{"compound": "trigonal IrCu4Ag", "space_group": "P3m1", "system": "+2% uniaxial strain along [11-20]", "method": "BEEF-vdW", "E(ε) − E(0) [meV per atom]": 1.708, "σ (uniaxial, tension positive) [GPa]": 2.267}